Calculated properties

| Crystal | Case | Theory | Remark | Average ICOHP of the F-Hf bonds for added F coordinated to 1 Hf [eV] | Mean fluorine–hafnium bond order (ICOBI) for added fluorine bound to 1 Hf |
|---|---|---|---|---|---|
| HF/a-HfO₂ at 1.7 HF adsorbed per nm², with 6.7 OH per nm² before adsorption | 1.20 nm² cell | r2SCAN+rVV10 | a rebuilt layer, which a real surface needn't reach; from a provisional projection; one patch of a glass that a learned potential made | -5.85 | 0.65 |